Calculated properties

PaON(100) [P4/nmm] / DFT (r2SCAN) (remark: perhaps lowered by a distortion) / specific surface energy 1.1 J/m^2